DFT results

* Al<sub>2</sub>NP [Pmn2<sub>1</sub>, #31], -1.5% biaxial strain in the (001) plane: PBEsol on HSE06 bands + spin-orbit coupling one-third of the trace of the electron mobility tensor at 300 K 494.2 cm²/Vs, mean electron mobility in the plane of strain at 300 K 505.8 cm²/Vs, μ<sub>e</sub> at 300 K (⊥ strained plane) 470.9 cm²/Vs, one-third of the trace of the hole mobility tensor at 300 K 111.7 cm²/Vs, average hole mobility in the strained plane at 300 K 129.5 cm²/Vs, p-type carrier mobility at 300 K, perpendicular to the plane of applied strain 76.22 cm²/Vs
* In2PSb [C2/m]: PET-OMAD-S (machine-learned potential) G<sub>VRH</sub> 22.78 GPa, polycrystalline Young's modulus (Hill) 60.76 GPa, Poisson's ratio (Voigt–Reuss–Hill average) 0.334, polycrystalline longitudinal sound velocity 3.700 km s⁻¹, polycrystalline shear wave velocity 1.849 km s⁻¹, elastic-constant Debye temperature T<sub>D</sub> 214.6 K
* Au<sub>5</sub>Al<sub>3</sub> [Cmmm, #65]: PET-OMat-S (machine-learned potential) (remark: doubtful: it relaxed to a cell whose proportions differ from the given one's by over 8%) enthalpy of formation -0.28 eV atom⁻¹
* RuRh<sub>2</sub>Zn [I-4m2, #119]: SevenNet-0 (machine-learned potential) (remark: without LO-TO splitting) highest-frequency Γ mode without LO–TO splitting 203 cm⁻¹
* Ba<sub>5</sub>SSe<sub>4</sub> [Immm, #71], +1.6% uniaxial strain along [010]: r2SCAN meta-GGA volume 36.4 A^3/atom
* Ti<sub>4</sub>CN<sub>3</sub> [P2/m, #10]: DFT-LDA (remark: doubtful: it includes the strain energy of another functional's geometry) enthalpy of formation -1.71 eV atom⁻¹
* Al<sub>7</sub>InO<sub>12</sub> [Pm, #6]: r2SCAN meta-GGA enthalpy of formation -2.86 eV atom⁻¹
* CdSiAs<sub>2</sub> [P-4m2, #115]: DFT-LDA (remark: without LO-TO splitting) highest-frequency Γ mode without LO–TO splitting 409 cm⁻¹